Simulation summary

r2SCAN run on LiPdGaF6 [P-31c, No. 163] finished: hole mass (in the ab plane) = 43 m_e, hole mass (along c) = 39 m_e
r²SCAN+rVV10 run on Si2C3H6Cl4 [P-1, No. 2] finished: hole mass (at 22° from the normal to the ac plane) = 1.8 m_e, hole mass (at 14° from [101]) = 6.3 m_e, hole mass (at 25° from [11−1]) = 23 m_e
r²SCAN+rVV10 run on K5CuPoO2 [P4/mmm, No. 123] finished: hole mass (in the ab plane) = 4.0 m_e, hole mass (along c) = 13 m_e
r²SCAN+U+rVV10 run on Cs3Rb3VBr8 [R-3m, No. 166] finished: hole mass (in the ab plane) = 19 m_e, hole mass (along c) = 16 m_e